Compound & Space group & System & measured & Theory & Strong-absorption onset (α = 10 μm⁻¹) [eV] & Power reflection coefficient at 589 nm [%] & n(589 nm) & Extinction coefficient at 589 nm & n(193 nm) & Extinction coefficient at 193 nm \\
\hline
chalcopyrite silver aluminum selenide & I-42d & uniaxially strained by +1.6% along [110], zero transverse strain & unstrained AgAlSe2 (chalcopyrite, I-42d): refractive index 2.47 & r2SCAN & 3.249 & 21.70 & 2.739 & 0.111 & 2.472 & 1.667 \\